Calculated properties

RPBE on r²SCAN+rVV10 geometries predicts that a shorted capacitor of polar (Pca21) Hf0.5Zr0.5O2 (001) between Al(110) electrodes (8 cation planes thick, ordered alloy, fcc Al strained to fit the film, abrupt single-domain model, polarization counted from cubic fluorite) (remark: not checked against measurements; the electrode is strained by up to 6.9%; an electrode reconstructed) has an internal electric field along the film normal (positive along the polarization) of 2.3 MV/cm.
r²SCAN+rVV10 predicts that an orthorhombic (Pca2_1) Hf0.5Zr0.5O2(001) ferroelectric capacitor with Ti-terminated TiN(111) electrodes at zero bias (8 cation planes thick, ordered alloy, rock-salt TiN strained to fit the film, single domain, polarization counted from cubic fluorite, with Si in place of all the outermost cations at its top interface, polarized toward the top interface) (remark: not checked against measurements; an interface reacted) has an internal electric field along the film normal (positive along the polarization) of -2.6 MV/cm.
RPBE on r²SCAN+rVV10 geometries predicts that a ferroelectric o-phase (Pca21) ZrO2 (111) layer between two grounded Ru (0001) contacts (6 cation planes thick, hcp Ru strained to fit the film, abrupt single-domain model, polarization counted from cubic fluorite, with 1/2 O removed for each outermost cation at its top interface, polarized away from the top interface) (remark: not checked against measurements) has an internal electric field along the film normal (positive along the polarization) of 2.5 MV/cm.
r²SCAN+rVV10 gives a short-circuited capacitor of tetragonal P4mm KNbO3(001) with Ru-terminated RuAl(001) electrodes (film 16 cation planes thick, bottom/top terminal layers NbO2/KO, CsCl-type RuAl electrodes adopting the film's in-plane lattice parameter, abrupt, single-domain, polarization directed toward the upper interface) (remark: not checked against measurements; the electrode is strained by up to 5.8%; sensitive to the k-mesh; carriers spilled into the film in r2SCAN+rVV10, so barriers and fields reflect a pinned band edge, not the interface) an internal electric field along the film normal (positive along the polarization) of -2.6 MV/cm.
RPBE on r²SCAN+rVV10 geometries predicts that a ferroelectric o-phase (Pca21) Hf0.5Zr0.5O2 (001) layer between two grounded Mo (110) contacts (monodomain layer 8 cation planes thick, ordered cation sublattice, abrupt junctions, bcc Mo strained to be commensurate with the layer, P measured from cubic fluorite, N-rich upper interface (1/2 extra per outermost cation), polarized away from it) (remark: not checked against measurements) has an internal electric field along the film normal (positive along the polarization) of 0.9 MV/cm.
RPBE on r²SCAN+rVV10 geometries predicts that a shorted capacitor of polar (Pca21) Hf0.5Zr0.5O2 (111) between Pt(111) electrodes (6 cation planes thick, ordered alloy, fcc Pt strained to fit the film, abrupt single-domain model, polarization counted from cubic fluorite, with 1/2 N added for each outermost cation at its top interface, polarized away from the top interface) (remark: not checked against measurements; an electrode reconstructed) has an internal electric field along the film normal (positive along the polarization) of -2.7 MV/cm.
RPBE on r²SCAN+rVV10 geometries predicts that a shorted capacitor of tetragonal (P4mm) PbTiO3 (001) between NbO2-ended SrNbO3(001) electrodes (17 cation planes thick, ending in PbO, cubic perovskite SrNbO3 strained to fit the film, started as one domain, polarity named as it started) (remark: not checked against measurements; the film split into two opposed domains, so its polarization and field are only means; the relaxation didn't fully converge; sensitive to the k-mesh; sensitive to spin; carriers spilled into the film in r2SCAN+rVV10, so barriers and fields reflect a pinned band edge, not the interface; rough, as the potential in the film isn't linear) has an internal electric field along the film normal (positive along the polarization) of -0.5 MV/cm.
PBEsol on r²SCAN+rVV10 geometries predicts that a wurtzite Al0.67Sc0.33N(0001) thin-film capacitor with its top and bottom Pt(111) electrodes shorted together (8 cation planes thick, ordered alloy with zigzag chains of the rarer cation, fcc Pt strained to fit the film, single domain, with 1/3 F added for each outermost cation at its top interface, polarized toward the top interface) (remark: not checked against measurements) has an internal electric field along the film normal (positive along the polarization) of -4.1 MV/cm.
r²SCAN+rVV10 gives a zero-bias junction of w-Al0.75Y0.25N(0001) with N-terminated HfN(111) on both sides (thickness = 8 cation planes, lower-concentration cation in ordered zigzag chains, misfit strain applied to the rock-salt HfN electrodes, abrupt interfaces and a single domain assumed) (remark: not checked against measurements; an electrode reconstructed) an internal electric field along the film normal (positive along the polarization) of -4.4 MV/cm.
RPBE on r²SCAN+rVV10 geometries predicts that a zero-bias junction of w-Al0.67Sc0.33N(0001) with Ti-terminated TiN(111) on both sides (8 ML (cation planes), minority cation in zigzag chains, rocksalt TiN strained in-plane to the film, sharp interfaces, single domain, interfacial metal layer of the top electrode replaced by W, P pointing toward the top interface) (remark: not checked against measurements; the electrode is strained by up to 5.6%; an electrode reconstructed) has an internal electric field along the film normal (positive along the polarization) of 4.0 MV/cm.
r²SCAN+rVV10 gives a shorted capacitor of polar (Pca21) HfO2 (111) between Ru(0001) electrodes (6 cation planes thick, hcp Ru strained to fit the film, abrupt single-domain model, polarization counted from cubic fluorite, with 1/2 O added and 1/2 H added for each outermost cation at its top interface, polarized toward the top interface) (remark: not checked against measurements) an internal electric field along the film normal (positive along the polarization) of 1.6 MV/cm.
PBEsol on r²SCAN+rVV10 geometries predicts that a shorted capacitor of polar (Pca21) Hf0.5Zr0.5O2 (001) between Si-ended CoSi2(001) electrodes (8 cation planes thick, ordered alloy, fluorite-type CoSi2 strained to fit the film, abrupt single-domain model, polarization counted from cubic fluorite, with 1 O added for each outermost cation at its top interface, polarized away from the top interface) (remark: not checked against measurements; the electrode is strained by up to 5.1%) has an internal electric field along the film normal (positive along the polarization) of 0.4 MV/cm.
TASK on r²SCAN+rVV10 geometries predicts that a RuAl(110)/FE-Hf0.5Zr0.5O2(001) (Pca2_1)/RuAl(110) junction at zero bias (short circuit) (8 cation planes thick, ordered alloy, CsCl-type RuAl strained to fit the film, abrupt single-domain model, polarization counted from cubic fluorite, with 1/2 O removed for each outermost cation at its top interface, polarized away from the top interface) (remark: not checked against measurements) has an internal electric field along the film normal (positive along the polarization) of 2.2 MV/cm.
LDA on r²SCAN+rVV10 geometries predicts that a metal–ferroelectric–metal stack (P4mm PbZr0.5Ti0.5O3 (001) film, TiN (001) electrodes, short-circuited) (17 cation planes thick, ending in (Zr,Ti)O2, ordered alloy, rock-salt TiN strained to fit the film, abrupt single-domain model) (remark: not checked against measurements; the electrode is strained by up to 5.5%; carriers spilled into the film in r2SCAN+rVV10, so barriers and fields reflect a pinned band edge, not the interface) has an internal electric field along the film normal (positive along the polarization) of -1.5 MV/cm.
LDA on r²SCAN+rVV10 geometries gives a shorted capacitor of tetragonal (P4mm) BaTiO3 (001) between Ru(0001) electrodes (11 cation planes thick, ending in TiO2, hcp Ru strained to fit the film, abrupt single-domain model) (remark: not checked against measurements; carriers spilled into the film in r2SCAN+rVV10, so barriers and fields reflect a pinned band edge, not the interface) an internal electric field along the film normal (positive along the polarization) of -1.3 MV/cm.
RPBE on r²SCAN+rVV10 geometries gives a shorted BaTiO3-based FeCAP (P4mm phase, (001) orientation) with Pt(001) electrodes (17 cation planes, BaO-terminated, fcc Pt strained to the film, abrupt single-domain model, Sr in place of all the outermost cations at the top interface, polarized toward the top interface) (remark: not checked against measurements) an internal electric field along the film normal (positive along the polarization) of -0.4 MV/cm.
LDA on r²SCAN+rVV10 geometries gives a wurtzite AlN(0001) thin-film capacitor with its top and bottom Pt(111) electrodes shorted together (8 cation planes thick, fcc Pt strained to fit the film, abrupt single-domain model, with 1/3 N removed and 1/3 O added for each outermost cation at its top interface, polarized toward the top interface) (remark: not checked against measurements; an electrode reconstructed) an internal electric field along the film normal (positive along the polarization) of -4.4 MV/cm.
r²SCAN+rVV10 predicts that wurtzite Al0.67Sc0.33N(0001) grown on W(110) and capped with Al(111), under short-circuit conditions (8 cation planes thick, ordered alloy with zigzag chains of the rarer cation, bcc W and fcc Al strained to fit the film, abrupt single-domain model, polarized away from the top interface) (remark: not checked against measurements; an electrode reconstructed) has an internal electric field along the film normal (positive along the polarization) of 2.8 MV/cm.
RPBE on r²SCAN+rVV10 geometries predicts that a wurtzite Al0.67Sc0.33N(0001) thin-film capacitor with its top and bottom Mo(110) electrodes shorted together (8 cation planes thick, ordered alloy with zigzag chains of the rarer cation, at -1% biaxial strain, bcc Mo strained to fit the film, abrupt single-domain model) (remark: not checked against measurements; the electrode is strained by up to 5.3%) has an internal electric field along the film normal (positive along the polarization) of -0.4 MV/cm.
TASK on r²SCAN+rVV10 geometries predicts that a wurtzite Al0.86B0.14N(0001) thin-film capacitor with its top and bottom W(111) electrodes shorted together (t = 8 cation layers, ordered zigzag chains of minority cations, bcc W strained to film, monodomain, abrupt interfaces) (remark: not checked against measurements) has an internal electric field along the film normal (positive along the polarization) of -4.8 MV/cm.
PBEsol on r²SCAN+rVV10 geometries predicts that a metal–ferroelectric–metal stack (P4mm PbZr0.5Ti0.5O3 (001) film, TiC (001) electrodes, short-circuited) (16 cation planes thick, ending in (Zr,Ti)O2 below and PbO above, ordered alloy, rock-salt TiC strained to fit the film, abrupt single-domain model, polarized away from the top interface) (remark: not checked against measurements; the electrode is strained by up to 7.7%; carriers spilled into the film in r2SCAN+rVV10, so barriers and fields reflect a pinned band edge, not the interface) has an internal electric field along the film normal (positive along the polarization) of -4.6 MV/cm.
RPBE on r²SCAN+rVV10 geometries gives a shorted capacitor of tetragonal (P4mm) KNbO3 (001) between Ni-ended NiAl(001) electrodes (16 cation planes thick, ending in NbO2 below and KO above, CsCl-type NiAl strained to fit the film, abrupt single-domain model, polarized toward the top interface, reached by spontaneous reversal from the opposite polarity) (remark: not checked against measurements; sensitive to the k-mesh; carriers spilled into the film in r2SCAN+rVV10, so barriers and fields reflect a pinned band edge, not the interface) an internal electric field along the film normal (positive along the polarization) of -0.4 MV/cm.
TASK on r²SCAN+rVV10 geometries predicts that a metal-ferroelectric-metal stack of (111)-oriented Pca2_1 Hf0.5Zr0.5O2 and Rh(111) electrodes at zero bias (6 cation planes thick, ordered alloy, fcc Rh strained to fit the film, abrupt single-domain model, polarization counted from cubic fluorite, with 1/2 O removed and 1/2 F added for each outermost cation at its top interface, polarized away from the top interface) (remark: not checked against measurements) has an internal electric field along the film normal (positive along the polarization) of 3.2 MV/cm.
LDA on r²SCAN+rVV10 geometries gives a metal-ferroelectric-metal stack of (111)-oriented Pca2_1 HfO2 and V(111) electrodes at zero bias (t = 6 cation planes, V (bcc) strained to film, abrupt, single-domain, P relative to Fm-3m fluorite) (remark: not checked against measurements; an electrode reconstructed) an internal electric field along the film normal (positive along the polarization) of 1.0 MV/cm.
LDA on r²SCAN+rVV10 geometries gives a ferroelectric o-phase (Pca21) Hf0.5Zr0.5O2 (111) layer between two grounded Ru (0001) contacts (6 cation planes thick, ordered alloy, hcp Ru strained to fit the film, abrupt single-domain model, polarization counted from cubic fluorite, with Zn in place of all the outermost cations and 1 O removed for each outermost cation at its top interface, polarized away from the top interface) (remark: not checked against measurements) an internal electric field along the film normal (positive along the polarization) of -6.2 MV/cm.